| Crystal | System | Theory | Remark | log10 of the uptake rate ratio of Ru(0001) to SiO2 at 150 °C |
|---|---|---|---|---|
| bare ruthenium(0001) versus amorphous SiO2, OH coverage 4.1 nm⁻² | initial uptake of tricarbonyl(trimethylenemethane)ruthenium after the inhibitor CF3COOH (100 Pa; a layer with a one-molecule gap in each cell wherever it stays), precursor pressure of 10 Pa | transition-state theory on rev-vdW-DF2//r2SCAN+rVV10 (no better than guessing on published processes) | this method missed its lab check on sticking probabilities; first steps on ideal surfaces, not a film's selectivity; one patch of a glass that a learned potential made; the reference surface relaxed to a lower form; the slab has a lower form; this approach missed its lab check on selectivity | -25.4 |